Computed values

Formula	Space group	Method	Reflectivity for light of wavelength 450 nm [%]	Reflectivity for light of wavelength 550 nm [%]	Reflectivity for light of wavelength 633 nm [%]	Reflectivity for light of wavelength 650 nm [%]
Ga2ScZr	Amm2	r2SCAN meta-GGA	39	47	48	48
As7Er2Ni12	P-6	r2SCAN meta-GGA	41	47	50	50
Mg2Ni2Zn	Immm	r2SCAN meta-GGA	49	59	61	62
SrNiGe2	Cmcm	r2SCAN meta-GGA	37	38	47	48
rock-salt stannous selenide	Fm-3m	r2SCAN+rVV10	68	64	61	61
Hf4TiIn3	P4/mmm	r2SCAN meta-GGA	50	49	48	49
Ge3Sr2	Cmcm	r2SCAN meta-GGA	41	36	42	42
Ir4La2Sb3Sc	P-4m2	r2SCAN meta-GGA	46	44	41	41